Calculated properties

Within OFR2, the (110) face of monoclinic Ag2V2TiS6 (C2/m, monoclinic) (film 9.5 angstroms in thickness) (remark: doubtful: it includes the strain energy of another functional's geometry) is found to have an E_surf of 0.47 J/m^2.

monoclinic Ba3TaSn2O9 (P2/m, monoclinic) was studied in r²SCAN (remark: doubtful: the average over energy may be far from the value at the Fermi level itself, and can even change the other way), where its density of electronic states g(E) within roughly 0.4 eV on either side of the Fermi level equals 0.129 states/eV per atom.

Within r²SCAN, a Cd_Al center in B2 CoAl (1-in-16 replacement) is found to have a cell length a of 2.841 Å, an average distance from the dopant site to its 8 nearest neighbors of 2.532 Å and a ΔV_atom/V_atom of 1.906 %.

Within vdW-DF-cx, the (100) face of tetragonal Ba5Sr4 (I4/mmm, tetragonal) (film 7.2 angstroms in thickness) is found to have a density of electronic states g(E) within roughly 0.2 eV on either side of the Fermi level of 0.727 states/eV per atom.

Within r²SCAN, the (001) face of monoclinic ScCr2Te4 (C2/m, monoclinic) (film 18.4 angstroms in thickness) is found to have a net spin moment of 1.00 μB per atom.

Within SOGGA, the (110) face of tetragonal Nb5Mo (P4/mmm, tetragonal) (film 9.2 angstroms in thickness) is found to have a density of electronic states g(E) within roughly 0.2 eV on either side of the Fermi level of 1.175 states/eV per atom.

Within r²SCAN, a neutral v_Cs center (next to 3 F and 3 H) in trigonal Cs3H2F (P-3m1, trigonal) (24-atom supercell) is found to have a mean radial displacement of the defect's first coordination shell (positive outward) of 0.251 Å and a largest host-atom relaxation distance of 0.259 Å.

The (100) face of tetragonal BaMgCu (P4/nmm, tetragonal) (film 8.7 angstroms in thickness) was studied in LDA, where its computed bandgap energy equals 0.00 eV.